Computed values

crystal & space group & case & theory & remark & result & observed \\
\hline
rhombohedral LuGaO3 & R32 & - & GGA-PBEsol & - & lowest zone-center optical phonon frequency (negative if imaginary) 121.5 cm^-1; mean electronic dielectric constant ε∞ 4.521; κl,avg (300 K) 3.958 W m⁻¹ K⁻¹; phonon thermal conductivity κph in the plane normal to c at room temperature 4.214 W m⁻¹ K⁻¹; phonon thermal conductivity along the c-axis at room temperature 3.448 W m⁻¹ K⁻¹; Tr(κL)/3 at room temperature with zero isotopic mass variance 3.961 W m⁻¹ K⁻¹ & - \\
hexagonal La2Ni2GaAs & P-6m2 & - & HSE & - & lowest zone-center optical phonon frequency (negative if imaginary) 54.33 cm^-1 & - \\
ScLaSi2 & Amm2 & - & TM & - & ΔHf -0.78 eV atom⁻¹ & - \\
monoclinic CuAgGeS2Te & Cm & -1.5% biaxial strain in the (010) plane & PET-MAD-S 1.6 (machine-learned potential) & - & V/N 22.6 Å³/atom & - \\
rutile VO2 & - & - & DFT-LDA & - & magnetization M 0.27 μB/atom & - \\
trigonal Pb5Si7 & P3m1 & - & HSE & - & computed band-gap energy 0.00 eV & - \\
rhombohedral SnGe3Si2N8 & R3m & - & PET-OMat-S (machine-learned potential) & - & ΔHf -0.21 eV atom⁻¹ & - \\
orthorhombic TiCoNi & Imma & - & PET-OMat-S (machine-learned potential) & - & largest normal-mode wavenumber at the simulation cell's Brillouin-zone center 395.9 cm^-1 & - \\
hexagonal Sr2ZnCuAs2 & P-6m2 & - & r²SCAN & - & ΔHf -0.86 eV atom⁻¹ & - \\
tetragonal Ga4AlN4As & I-4m2 & at 5 GPa & GGA-PBEsol & without LO-TO splitting & highest optical phonon frequency at Γ 676 cm^-1 & - \\
rhombohedral MnSiO3 & R-3 & - & vdW-DF2 & - & incompressibility 163 GPa & MnSiO3 (clinopyroxene P21/c): bulk modulus 102 GPa \\
Li2TlGaTe4 & I-4 & - & PBEsol+D3 & - & V/N 30.4 Å³/atom & - \\